{"compound": "SrPb2SnTe3S", "space_group": "Pm, No. 6", "system": "uniaxial [100] strain of +2%", "method": "HLE17", "remark": "doubtful", "hole mass (harmonic mean over directions) [m_e]": 0.226}
{"compound": "NaSrHgBi", "space_group": "F-43m, No. 216", "system": "(001) biaxial strain, ε∥ = -4.5%, ε⊥ = 0", "method": "GGA-PBEsol", "remark": "doubtful: the gap is so narrow that the bands may be inverted", "hole mass (harmonic mean over directions) [m_e]": 0.123}
{"compound": "C20H19NO4", "space_group": "P-1, No. 2", "system": "under biaxial strain of -1.2% in the (010) plane", "method": "r2SCAN+D3(BJ)", "remark": "doubtful", "hole mass (harmonic mean over directions) [m_e]": 4.176}
{"compound": "LiAg2Cl3", "space_group": "Cmcm, No. 63", "method": "LDA", "hole mass (harmonic mean over directions) [m_e]": 0.597, "energy relative to the I4/mmm order [meV/atom]": -3.936, "median energy of the optical transitions [eV]": 7.196}
{"compound": "KNbO3", "space_group": "P4mm", "method": "GLLB-SC", "remark": "doubtful", "hole mass (harmonic mean over directions) [m_e]": 1.774}
{"compound": "CsLiZnTe2", "space_group": "I-4m2, No. 119", "method": "GGA-PBEsol", "hole mass (harmonic mean over directions) [m_e]": 0.412, "shear modulus (Hill average) [GPa]": 14.66, "Young's modulus (Hill average) [GPa]": 36.15, "elastic constant C11 [GPa]": 50.73, "elastic constant C12 [GPa]": 8.74}
{"compound": "Mg2Cd2ZnSe5", "space_group": "Imm2", "method": "r²SCAN", "hole mass (harmonic mean over directions) [m_e]": 0.428, "median energy of the optical transitions [eV]": 5.984}
{"compound": "C3H9Br2ITe", "space_group": "C2/c, No. 15", "method": "BEEF-vdW", "remark": "doubtful", "hole mass (harmonic mean over directions) [m_e]": 5.710}
{"compound": "ordered Sn0.5Ge0.5O2", "space_group": "Cmmm, No. 65", "system": "under biaxial strain of -2.4% in the (100) plane", "method": "r²SCAN", "hole mass (harmonic mean over directions) [m_e]": 1.308, "energy relative to the unstrained cell [meV/atom]": 23.35, "mean in-plane stress, positive in tension [GPa]": -14.75}
{"compound": "NaCdF3", "space_group": "Pm-3m, No. 221", "method": "r²SCAN", "remark": "doubtful", "hole mass (harmonic mean over directions) [m_e]": 0.999}
{"compound": "Cd3Zn2Te5", "space_group": "I-4m2", "method": "r²SCAN", "hole mass (harmonic mean over directions) [m_e]": 0.219}
{"compound": "BaPbAg2Te2F2", "space_group": "P4mm", "method": "GGA-PBEsol", "hole mass (harmonic mean over directions) [m_e]": 1.021}
{"compound": "Ba3ZrTi2O9", "space_group": "Pmm2, No. 25", "system": "under biaxial strain of +3% in the (010) plane", "method": "GGA-PBEsol", "remark": "doubtful", "hole mass (harmonic mean over directions) [m_e]": 1.385}
{"compound": "Ag2HfSeO6", "space_group": "Fm-3m, No. 225", "system": "using the Ag2HfTeO6 cell parameters", "method": "mBJ", "remark": "doubtful", "hole mass (harmonic mean over directions) [m_e]": 2.876}
{"compound": "C2H6Zn", "space_group": "P21/c", "system": "at 2 GPa", "method": "rMGGAC", "remark": "doubtful", "hole mass (harmonic mean over directions) [m_e]": 1.942}
{"compound": "KGdTe2", "space_group": "R-3m", "system": "+0.5% uniaxial strain along [1-100]", "method": "GGA-PBEsol", "remark": "doubtful: the result may have an error that comes from the set-up or the analysis", "hole mass (harmonic mean over directions) [m_e]": 0.299}